Computed values

NiSi2(110) [Fm-3m]/Ca3AsN(100) [Pnma] interface; r²SCAN+rVV10; minimum interfacial distance: 2.70 Å; dipole potential step across the interface: 2.55 eV
TaSb2(001) [C2/m]/AgAlSe2(101) [I-42d] interface; r²SCAN+rVV10; minimum interfacial distance: 2.60 Å; dipole potential step across the interface: -1.05 eV